Crystal; Case; Theory; Result
Ge(GeH3)2(OH)-OGeH3 dissolved in water; initial state, bond at the dash not yet attacked; B3LYP-D4/C-PCM; Ge–O distance to the leaving group 1.813 Å
third intermediate in the aqueous cleavage of the Ge-O bond of Ge(OH)-OGeOH (a cluster model of GeO) by HF with H3O⁺; "3 further explicit waters, etchant at 1 mol/L, its parts already together, associative path; at this point: adduct"; B3LYP-D4/C-PCM; "Ge–O distance to the leaving group 2.007 Å; Ge-F bond length (entering group) 1.860 Å; ∠(new ligand–central atom–leaving group) 91 deg"
third transition state in the aqueous cleavage of the Ge-O bond of Ge(OH)F2-OSiH3 (a cluster model of SiGe's oxide) by HF; "3 further explicit waters, etchant at 1 mol/L, associative path; at this point: 2 H transfers"; B3LYP-D4/C-PCM; "Ge–O distance to the leaving group 1.935 Å; abs(ν_imag) 522 cm⁻¹"